{"compound": "trivalent silicon bonded to three other Si atoms near the Si(001)/SiO₂ interface (nitrided SiO₂)", "system": "1.4 Å into the Si from interface 1, Fermi level at the VBM of Si, against H2 molecules", "method": "HISS", "remark": "one site in one model; not checked against measurements", "defect formation energy from the H-passivated site, charge state +1 [eV]": 1.23, "defect formation energy from the H-passivated site, charge state 0 [eV]": 1.26, "defect formation energy from the H-passivated site, charge state -1 [eV]": 2.42}